PBEsol on HSE06 geometries run on hexagonal lanthanum oxide (P-3m1), pair made of Hf on the La site and a vacancy on the O sublattice (HfLa–VO), charge -2, spin 3/2, on the O site with 4 La at a mean 2.39 Å, about C3v symmetry, nucleus: La with 7 O at 2.36 to 2.80 Å, 3.69 Å from the atom with the most spin (remark: the ground state is unsure) finished: atomic spin population (Voronoi partitioning) = 0.151 electrons